First-principles data

DFT-r2SCAN predicts that a (110)-oriented surface of tetragonal intermetallic CrNi5Zn4 in P4/mmm (5.5 Å thick film) (remark: doubtful: the cells may be in different spin or electronic states, so their differences needn't come from the stated change) has a surface formation energy of 1.81 J/m2.
DFT-HSE06 gives the (0001) surface of AgCu8 in R-3 (6.3 Å film) (remark: doubtful: it includes the strain energy of another functional's geometry) a surface formation energy of 1.33 J/m2.
DFT-HSE06 predicts that the (100) surface of Hg2SnSiAs4 in I-4 (15.0 Å film) (remark: doubtful: it includes the strain energy of another functional's geometry) has a surface formation energy of 0.55 J/m2.
DFT (LDA) predicts that a (10-10)-oriented surface of hexagonal KSrSb (potassium strontium antimonide) in P6_3/mmc (5.0 Å thick film) (remark: doubtful: it includes the strain energy of another functional's geometry) has a surface formation energy of 0.88 J/m2.
HISS gives the (0001) surface of MnFe2Ni2 in R-3m (8.0 Å film) (remark: doubtful: it includes the strain energy of another functional's geometry) a surface formation energy of 1.91 J/m2.
MACE-MPA-0 (machine-learned potential) predicts that a (110)-oriented surface of tetragonal intermetallic Ni3Ga2Al in P4/mmm (8.1 Å thick film) has a surface formation energy of 1.13 J/m2.
DFT-r2SCAN predicts that a (110)-oriented surface of orthorhombic intermetallic Ir5Rh in Amm2 (6.9 Å thick film) (remark: doubtful: it includes the strain energy of another functional's geometry) has a surface formation energy of 2.71 J/m2.
DFT-HSE06 predicts that a (100)-oriented surface of orthorhombic intermetallic RhCo5Ni2 in Pmmn (10.1 Å thick film) (remark: doubtful: it includes the strain energy of another functional's geometry) has a surface formation energy of 1.50 J/m2.
DFT (LDA) predicts that a (100)-oriented surface of orthorhombic Mo2CoB2 (molybdenum cobalt boride) in Immm (11.0 Å thick film) (remark: doubtful: it includes the strain energy of another functional's geometry) has a surface formation energy of 4.55 J/m2.
PET-OMat-S (machine-learned potential) predicts that a (001)-oriented surface of tetragonal Ti4In2C (titanium indium carbide) in I4_1/amd (12.7 Å thick film) has a surface formation energy of 0.93 J/m2.
DFT-HSE06 gives a (010)-oriented surface of monoclinic Ag2AlTe3 (silver aluminum telluride) in Cc (19.9 Å thick film) (remark: doubtful: it includes the strain energy of another functional's geometry) a surface formation energy of 0.34 J/m2.
r²SCAN+D3(BJ) gives the (101) surface of Sc4TiIr5 in P4/mmm (12.2 Å film) a surface formation energy of 2.93 J/m2.
DFT-PBEsol gives the (100) surface of In3Sn in I4/mmm (4.7 Å film) a surface formation energy of 0.54 J/m2.
DFT-PBEsol predicts that a (100)-oriented surface of tetragonal intermetallic SrPdAl3 in I4mm (6.5 Å thick film) has a surface formation energy of 1.11 J/m2.
BEEF-vdW predicts that a (001)-oriented surface of monoclinic intermetallic LaRuSn in C2/m (19.9 Å thick film) (remark: doubtful: it includes the strain energy of another functional's geometry) has a surface formation energy of 0.78 J/m2.
DFT-r2SCAN gives the (010) surface of Rb2TiBr4I2 in C2/m (15.0 Å film) a surface formation energy of 0.09 J/m2.
DFT-r2SCAN gives the (001) surface of Zr4In2N in I41/amd (13.8 Å film) a surface formation energy of 1.17 J/m2.
DFT-PBEsol predicts that a (110)-oriented surface of orthorhombic V2Cr2GaSe8 (vanadium chromium gallium selenide) in Imm2 (15.1 Å thick film) has a surface formation energy of 0.36 J/m2.
DFT-PBEsol gives a (100)-oriented surface of tetragonal intermetallic CoPtCu2 in I4/mmm (5.5 Å thick film) a surface formation energy of 2.13 J/m2.
r²SCAN+D4+SOC gives a (10-10)-oriented surface of hexagonal CdO (cadmium oxide) in P6_3/mmc (10.0 Å thick film) (remark: doubtful: it includes the strain energy of another functional's geometry) a surface formation energy of 1.00 J/m2. As measured, CdO (Fm-3m) has a mean surface energy of 0.5 J/m² (rough surface enthalpy from heat of dissolution of powder, heat of solution calorimetry).
DFT-HSE06 predicts that a (100)-oriented surface of tetragonal RbKMgH4 (rubidium potassium magnesium hydride) in I4mm (8.1 Å thick film) has a surface formation energy of 0.32 J/m2.
DFT-PBEsol gives the (100) surface of MgCu5 in C2/m (11.6 Å film) a surface formation energy of 1.85 J/m2.
DFT-HSE06 predicts that a (11-20)-oriented surface of hexagonal MgScAu2Si2 (magnesium scandium gold silicide) in P-6m2 (6.3 Å thick film) (remark: doubtful: it includes the strain energy of another functional's geometry) has a surface formation energy of 1.36 J/m2.
OFR2 predicts that a (010)-oriented surface of orthorhombic Rh5Si3 (rhodium silicide) in Pbam (10.1 Å thick film) (remark: doubtful: it includes the strain energy of another functional's geometry) has a surface formation energy of 2.11 J/m2.
r²SCAN+SOC predicts that a (100)-oriented surface of orthorhombic MgPb2SSe2 in Imm2 (6.1 Å thick film) (remark: doubtful: it includes the strain energy of another functional's geometry) has a surface formation energy of 0.69 J/m2.
DFT-r2SCAN gives a (110)-oriented surface of tetragonal intermetallic Ti2RuNi2Al5 in P4/mmm (8.2 Å thick film) a surface formation energy of 1.88 J/m2.
DFT-HSE06 gives a (110)-oriented surface of tetragonal intermetallic RhCo in P4mm (7.4 Å thick film) (remark: doubtful: it includes the strain energy of another functional's geometry) a surface formation energy of 1.89 J/m2.
DFT-r2SCAN gives a (110)-oriented surface of tetragonal intermetallic CuZn8 in I4/mmm (11.4 Å thick film) a surface formation energy of 1.08 J/m2.
DFT-HSE06 predicts that the (10-10) surface of Cu3Sn in P63/mmc (9.5 Å film) (remark: doubtful: it includes the strain energy of another functional's geometry) has a surface formation energy of 0.97 J/m2.
EAM (force field) predicts that a (010)-oriented surface of MoPt2-type WPt2 (7.9 Å thick film) has a surface formation energy of 2.15 J/m2.
DFT-PBEsol predicts that a (010)-oriented surface of monoclinic Hf2TiMoSi2 (hafnium titanium molybdenum silicide) in P2_1/m (10.5 Å thick film) has a surface formation energy of 2.65 J/m2.
DFT-r2SCAN gives the (001) surface of Y2GaTe in Cmcm (6.2 Å film) a surface formation energy of 1.11 J/m2.